Calculated properties

Formula	Case	Theory	Remark	Mixing energy relative to isostructural SbGaSe2Te and SbInSe2Te sheets [meV per atom]
Sb3In2GaSe6Te3	2D form	SevenNet-l3i5+D3(BJ) (machine-learned potential)	doubtful: the cell and its end members may not have kept one structure	-2.873